Formula	Space group	Method	Near-Fermi-level density of states (DOS, window half-width ≈ 0.2 eV) [states/eV per atom]
ordered Zr₀.₅Ti₀.₅Si	P2₁/m	PW91	0.293